First-principles data

c-boron nitride, hydrogen interstitial defect, defect charge 0, point group C3v by PBEsol at r2SCAN's lattice -> d(H–N) at the defect (96-atom host supercell, 1 k-point) 1.048 angstrom, H···N distance from the defect's H to the nearest acceptor it faces (96-site supercell, single k-point) 2.051 angstrom